Calculated properties

With DFT (r2SCAN), we obtain for LaMg2H7 in P41212 an rms atomic displacement of lanthanum per Cartesian direction at 0 K of 0.034 Å, an rms atomic displacement of magnesium per Cartesian direction at 0 K of 0.058 Å and an rms atomic displacement of hydrogen per Cartesian direction at 0 K of 0.139 Å.

With r2SCAN+U, we obtain for orthorhombic Li3FeF6 (T/K = 300) a percentage ratio of third-order to harmonic forces under classical thermal sampling of 21, a Γ_4ph as a percentage of Γ_total for heat-carrying phonons of 14 and a percentage of lattice thermal conductivity from wave-like tunnelling of 45.